DFT results

DFT-r2SCAN gives Y₂Pt₃ZnGe₄ (space group P4̄m2, tetragonal) a mean Bader basin volume (Y) of 15.7 Å³, a mean Bader basin volume (Pt) of 23.9 Å³, a mean Bader basin volume (Zn) of 13.8 Å³ and a mean Bader basin volume (Ge) of 16.6 Å³.
DFT-r2SCAN gives HfCrSi (space group P4/nmm) a plasma frequency of 3.39 eV, a rms Fermi velocity of 4.26 ×10⁵ m/s, a resistivity times mean free path of 19.2 ×10⁻¹⁶ Ω m², a lowest plasma frequency of 1.98 eV, a highest plasma frequency of 3.91 eV and a resistivity times mean free path along best axis of 14.5 ×10⁻¹⁶ Ω m².
r2SCAN+rVV10 predicts that Sr₆P₃O₂ (space group I4/mmm, tetragonal) has a unscreened plasma energy of free electrons of 1.45 eV, a least unscreened plasma energy over polarisations of 0.54 eV, a lowest plasmon of 0.95 eV, a width of clear window above plasmon of 1.47 eV, a sunlight absorbed by an opaque piece of 78 % and a daylight through a 10 nm film of 89 %.
DFT-r2SCAN gives PdPtGe₂ (space group P2₁/m, monoclinic) an interband ε2 (0.5 eV) of 47, an interband ε2 (0.75 eV) of 38, an interband ε2 (1 eV) of 24, an interband ε2 (1.25 eV) of 21, an interband ε2 (1.5 eV) of 22 and an interband ε2 (2 eV) of 21.
DFT-r2SCAN predicts that ordered Mg₀.₈₇₅Zn₀.₁₂₅ (space group I4/mmm, tetragonal) has a reflectance (450 nm) of 91 %, a reflectance (550 nm) of 91 %, a reflectance (633 nm) of 91 % and a reflectance (650 nm) of 91 %.
DFT-r2SCAN gives LaPdAl₂Ge (space group I4mm, tetragonal) a field gradient Vzz (La) of 5.14 ×10²¹ V/m², a field gradient's asymmetry (La) of 0.00, a quadrupole coupling size (La) of 25.6 MHz, a highest NQR line (La) of 5.48 MHz, a field gradient Vzz (Pd) of -1.61 ×10²¹ V/m² and a field gradient's asymmetry (Pd) of 0.00.
DFT-r2SCAN predicts that Pd₂PtAu₂ (space group R3̄m, rhombohedral) has a calculated band gap of 0.00 eV.
r2SCAN+U predicts that EuPb (space group P4/mmm, tetragonal) has a Neel temperature of 142 K, a mean field temperature of 161 K, a magnon bandwidth of 16 meV and a fastest magnon speed of 6.4 km/s.